First-principles data

compound; symmetry; system; theory; result
Fe5O8; C2/m, no. 12; -; r2SCAN meta-GGA; "density of states within about 0.4 eV of the Fermi level 0.261 states/eV per atom; spin polarisation near the Fermi level -77.44 %; largest spin moment on one atom 4.045 μB"
Mg2FeO4; I4_1/amd, no. 141; neutral V_Fe, 28-atom cell; DFT (PBEsol); "density of states within about 0.4 eV of the Fermi level 0.348 states/eV per atom; spin polarisation near the Fermi level 50.84 %; net spin moment of the cell 7.923 μB; largest spin moment on one atom 2.990 μB"